Calculated properties

r2SCAN meta-GGA predicts that substitutional Ru on the Rh site (Ru_Rh) in Mg5RhAg (P4/mmm) (1 in every 4 substituted) has a density of states within about 0.4 eV of the Fermi level of 0.380 states/eV per atom.

r²SCAN+rVV10 gives a neutral O vacancy (V_O) (next to 1 As) in Y2MnAsO8 (I-4m2) (periodic cell with 36 atoms) a net spin moment of the cell of 6 μB and a largest spin moment on one atom of 1.538 μB.

SG4 gives a neutral As vacancy (V_As) (site 3 of 8) in ordered In0.375Ga0.625As (R3m) (pure-element reservoirs, 48-atom supercell) (remark: doubtful: it includes the strain energy of another functional's geometry) a formation energy of 3.00 eV.

MACE-MPA-0 (machine-learned potential) predicts that Zr2Mn3Ge4 (Fmmm) has a bulk modulus of 105 GPa.